Simulation summary

Within r²SCAN ΔSCF on r²SCAN+rVV10 geometries, an O atom (bonded to C; one of 4 alike) of intact adsorbed Cr(CO)6 on bare Si(100) slab with p(2×2) dimer buckling (θ = 0.85 nm⁻²) (remark: not checked against measurements) is found to have an initial-state component of the O 1s binding energy shift with respect to O bound to C in gaseous Cr(CO)6 of 0.05 eV. An O atom (in Cl3MoO; bonded to Mo) of the adsorbed product of the step O-H* + MoOCl4 → O-MoOCl3* + HCl on hydroxylated α-Al2O3(0001) (15.3 bridging OH/nm²) (θ = 0.73 nm⁻²) was studied in r²SCAN ΔSCF on r²SCAN+rVV10 geometries (remark: its lab check passed, but had no case like this; the product may have lower forms), where its initial-state contribution to the substrate-referenced oxygen 1s binding-energy shift equals 2.21 eV.